DFT results

Calculations on Re2P in Pnma with r2SCAN meta-GGA yield an ε′(633 nm) of 19 and an optical dielectric constant (imaginary part, 633 nm) of 25.